Computed values

PBEsol run on Cd6S5Te (space group C2), (100) surface, 6.3 Å film finished: surface energy σ = 0.44 J/m²
LDA run on Y3Pt2Ni (space group P21/m), Ca-on-Y substitution (Ca_Y) (next to 1 Ni and 6 Pt), site fraction 1/12 finished: electronic DOS in a window of about ±0.4 eV centered on the Fermi energy = 0.638 states/eV per atom
optB86b-vdW run on BaAg2SiSe2Te2 (space group C2), Cl-on-Se substitution (Cl_Se), site fraction 1/8 finished: calculated largest spacing between adjacent energy levels near the Fermi level = 0.540 eV, calculated electronic gap between occupied and empty levels = 0.000 eV
vdW-DF-cx run on (010) ordered Mg0.2Cd0.8Se surface (space group Cm), slab thickness = 8.6 Å (remark: doubtful: it includes the strain energy of another functional's geometry) finished: surface energy σ = 0.48 J/m²